Simulation summary

Within r2SCAN+rVV10, a shorted SrRuO₃(001)/PbTiO₃(001)/SrRuO₃(001) MFM stack (tetragonal P4mm ferroelectric, SrO electrode termination) (17 cation planes thick, ending in TiO2, cubic perovskite SrRuO3 strained to fit the film, abrupt single-domain model, with Nb in place of all the outermost cations at its top interface, polarized away from the top interface, reached by spontaneous reversal from the opposite polarity, planes counted from the interface that the polarization points away from) (remark: not checked against measurements) is found to have an out-of-plane polar shift between the cation and anion sublattices at cation layer 13 of 0.29 Å, an out-of-plane polar shift between the cation and anion sublattices at cation layer 14 of 0.36 Å, an out-of-plane polar shift between the cation and anion sublattices at cation layer 15 of 0.27 Å, an out-of-plane polar shift between the cation and anion sublattices at cation layer 16 of 0.33 Å and an out-of-plane polar shift between the cation and anion sublattices at cation layer 17 of 0.21 Å. a shorted capacitor of tetragonal (P4mm) PbTiO3 (001) on SrO-ended SrRuO3(001) and under Au(001) (17 cation planes thick, ending in TiO2, cubic perovskite SrRuO3 and fcc Au strained to fit the film, abrupt single-domain model, polarized away from the top interface, reached by spontaneous reversal from the opposite polarity, planes counted from the interface that the polarization points away from) was studied in r2SCAN+rVV10 (remark: not checked against measurements; the top electrode is strained by up to 5.7%), where its out-of-plane polar shift between the cation and anion sublattices at cation layer 13 equals 0.23 Å, its out-of-plane polar shift between the cation and anion sublattices at cation layer 14 equals 0.28 Å, its out-of-plane polar shift between the cation and anion sublattices at cation layer 15 equals 0.22 Å, its out-of-plane polar shift between the cation and anion sublattices at cation layer 16 equals 0.28 Å and its out-of-plane polar shift between the cation and anion sublattices at cation layer 17 equals 0.18 Å.